First-principles data

According to r2SCAN+U+rVV10 shifted to the HSE06 gap, Ba₂FeO₃Br (#129) has a refractive index at long wavelengths of 2.03, an electronic permittivity of 4.11, a refractive index at 589 nm of 2.09, a birefringence at long wavelengths of 0.013, a birefringence at 589 nm of 0.022 and a Abbe number of 23.
According to r2SCAN+rVV10 shifted to the HSE06 gap, KHgAsCl₆ (#149) has a refractive index at long wavelengths of 1.96, an electronic permittivity of 3.84, a refractive index at 589 nm of 2.03, a birefringence at long wavelengths of 0.035, a birefringence at 589 nm of 0.042 and a Abbe number of 18.
At the r2SCAN shifted to the HSE06 gap level, RbTmMo₂O₈ (#15) shows a refractive index at long wavelengths of 2.16, an electronic permittivity of 4.67, a refractive index at 589 nm of 2.23, a birefringence at long wavelengths of 0.059, a birefringence at 589 nm of 0.064 and a Abbe number of 24.
According to r2SCAN+rVV10 shifted to the HSE06 gap, (NH4)2Cu2P6O18·8H2O (P-1) has a refractive index at long wavelengths of 1.51, an electronic permittivity of 2.29, a refractive index at 589 nm of 1.52, a birefringence at long wavelengths of 0.029, a birefringence at 589 nm of 0.030 and a Abbe number of 93.
According to r2SCAN shifted to the HSE06 gap, Gd₂Ge₂O₇ (#1) has a refractive index at long wavelengths of 1.88, an electronic permittivity of 3.53, a refractive index at 589 nm of 1.90, a birefringence at long wavelengths of 0.033, a birefringence at 589 nm of 0.034 and a Abbe number of 48. In the lab, Gd2Ge2O7 (phase not stated) shows a refractive index of 1.922.
According to r2SCAN shifted to the HSE06 gap, K₃Sr₂IrO₆ (#12) has a refractive index at long wavelengths of 2.07, an electronic permittivity of 4.27, a refractive index at 589 nm of 1.74, a birefringence at long wavelengths of 0.210, a birefringence at 589 nm of 0.834 and an onset of direct absorption at 1 per μm of 1.73 eV.
According to r2SCAN shifted to the HSE06 gap, Cs₂Pb₂Si₂O₇ (#164) has a refractive index at long wavelengths of 1.85, an electronic permittivity of 3.42, a refractive index at 589 nm of 1.90, a birefringence at long wavelengths of 0.055, a birefringence at 589 nm of 0.068 and a Abbe number of 26.
At the r2SCAN+rVV10 shifted to the HSE06 gap level, Na₂CaCdSb₂ (#26) shows a refractive index at long wavelengths of 3.20, an electronic permittivity of 10.2, a refractive index at 589 nm of 4.10, a birefringence at long wavelengths of 0.075, a birefringence at 589 nm of 0.068 and an onset of direct absorption at 1 per μm of 1.15 eV.
According to r2SCAN+rVV10 shifted to the HSE06 gap, C₁₆H₁₅NO₅S (#2) has a refractive index at long wavelengths of 1.76, an electronic permittivity of 3.11, a refractive index at 589 nm of 1.82, a birefringence at long wavelengths of 0.216, a birefringence at 589 nm of 0.242 and a Abbe number of 18.
According to r2SCAN+rVV10 shifted to the HSE06 gap, C₁₆H₈F₄N₂ (#15) has a refractive index at long wavelengths of 1.84, an electronic permittivity of 3.39, a refractive index at 589 nm of 1.90, a birefringence at long wavelengths of 0.478, a birefringence at 589 nm of 0.554 and a Abbe number of 18.
At the r2SCAN+rVV10 shifted to the HSE06 gap level, C₁₉H₁₅N₃OS (#4) shows a refractive index at long wavelengths of 1.85, an electronic permittivity of 3.44, a refractive index at 589 nm of 1.94, a birefringence at long wavelengths of 0.242, a birefringence at 589 nm of 0.342 and a Abbe number of 11.
At the r2SCAN+rVV10 shifted to the HSE06 gap level, C₃H₅CdNO₂S (#19) shows a refractive index at long wavelengths of 1.88, an electronic permittivity of 3.52, a refractive index at 589 nm of 1.91, a birefringence at long wavelengths of 0.077, a birefringence at 589 nm of 0.083 and a Abbe number of 33.